## ZrNiIrIn [F-43m]
r2SCAN results
average partial charge on zirconium by Bader partitioning: 1.67 e
average partial charge on nickel by Bader partitioning: -0.37 e
average partial charge on iridium by Bader partitioning: -1.72 e
average partial charge on indium by Bader partitioning: 0.42 e

## monoclinic AlZn3 [C2/m, No. 12]
r2SCAN results
average partial charge on zinc by Bader partitioning: -0.23 e
average partial charge on aluminum by Bader partitioning: 0.70 e

## Hf5CN4 [R-3m]
r2SCAN results
average partial charge on hafnium by Bader partitioning: 2.05 e
average partial charge on carbon by Bader partitioning: -2.23 e
average partial charge on nitrogen by Bader partitioning: -2.00 e

## monoclinic Br6Cs2Cu2Li [C2/m, No. 12]
r2SCAN+U+rVV10 results
average partial charge on cesium by Bader partitioning: 0.86 e
average partial charge on lithium by Bader partitioning: 0.91 e
average partial charge on copper by Bader partitioning: 0.62 e
average partial charge on bromine by Bader partitioning: -0.64 e

## triclinic C20H20Cl2MnN4O2 [P-1, No. 2]
r2SCAN+rVV10 results
average partial charge on nitrogen by Bader partitioning: -1.34 e
average partial charge on hydrogen by Bader partitioning: 0.19 e
average partial charge on manganese by Bader partitioning: 1.52 e
average partial charge on carbon by Bader partitioning: 0.20 e
average partial charge on oxygen by Bader partitioning: -1.28 e
average partial charge on chlorine by Bader partitioning: -0.77 e

## monoclinic Ba3Bi2In4 [C2/m, No. 12]
r2SCAN+rVV10 results
average partial charge on barium by Bader partitioning: 1.22 e
average partial charge on indium by Bader partitioning: -0.35 e
average partial charge on bismuth by Bader partitioning: -1.12 e

## ScNi3As2 [C2/m]
r2SCAN results
average partial charge on scandium by Bader partitioning: 1.62 e
average partial charge on nickel by Bader partitioning: -0.08 e
average partial charge on arsenic by Bader partitioning: -0.69 e

## Ba6AgSe2I3 [C2/m]
r2SCAN+rVV10 results
average partial charge on silver by Bader partitioning: -1.84 e
average partial charge on barium by Bader partitioning: 1.27 e
average partial charge on selenium by Bader partitioning: -1.53 e
average partial charge on iodine by Bader partitioning: -0.92 e

## LaRuGe2Si [I4mm]
r2SCAN results
average partial charge on lanthanum by Bader partitioning: 1.56 e
average partial charge on ruthenium by Bader partitioning: -0.96 e
average partial charge on germanium by Bader partitioning: -0.20 e
average partial charge on silicon by Bader partitioning: -0.19 e

## monoclinic Ni3Zn7 [C2/m, No. 12]
r2SCAN results
average partial charge on nickel by Bader partitioning: -0.29 e
average partial charge on zinc by Bader partitioning: 0.12 e

## hexagonal NdPdSb [P6_3/mmc, No. 194]
r2SCAN results
average partial charge on neodymium by Bader partitioning: 1.64 e
average partial charge on palladium by Bader partitioning: -0.86 e
average partial charge on antimony by Bader partitioning: -0.78 e

## triclinic C6H15BaO13P3 [P-1, No. 2]
r2SCAN+rVV10 results
average partial charge on barium by Bader partitioning: 1.73 e
average partial charge on hydrogen by Bader partitioning: 0.53 e
average partial charge on carbon by Bader partitioning: -0.35 e
average partial charge on phosphorus by Bader partitioning: 3.68 e
average partial charge on oxygen by Bader partitioning: -1.43 e